Computed values

| Formula | Symmetry | Theory | Result |
|---|---|---|---|
| TaRhPt | #44 | DFT (r2SCAN) | elastic constant C11 339 GPa; elastic constant C12 264 GPa; elastic constant C13 152 GPa; elastic constant C22 374 GPa; elastic constant C23 237 GPa; elastic constant C33 395 GPa |
| Ta4Ir5 | #139 | DFT (r2SCAN) | volume per atom 15.8 A^3/atom |
| C6H8N2O2 | #2 | hybrid DFT (HSE06) | calculated min. direct gap 4.65 eV; calculated band gap including spin-orbit coupling 4.50 eV |
| TiPdAl5 | #123 | DFT (r2SCAN) | E_f -0.48 eV per atom |
| SrCa3Ir | #12 | DFT (r2SCAN) | calculated band gap 0.00 eV |
| BiSc2RuO8 | #65 | DFT (r2SCAN) | magnitude of the spin contribution to the ruthenium magnetic moment in the presence of SOC 0.56 μ_B |
| Mn2Au6Al | #136 | DFT (r2SCAN) | Al quadrupolar coupling constant C_Q (absolute value) 2.74 MHz; highest ν_NQR(Al) 0.750 MHz |
| C5H7AgO2 | #14 | r2SCAN+rVV10 | valence band DOS mass 6.4 m_0; valence band effective density of states N_v at 300 K 4.1e+20 cm^-3; energy offset between the first and second valence bands 0.04 eV |